{"formula": "PbSe (lead monoselenide)", "case": "freestanding sheet, on the lattice of SnSe", "xc": "GGA-PBEsol", "calculated E_g (direct) [eV]": 0.992}
{"formula": "defect chalcopyrite CdIn2Te4", "sg": "I-4", "xc": "GLLB-SC", "calculated E_g (direct) [eV]": 1.647, "measured": "smallest direct gap = 1.25 eV"}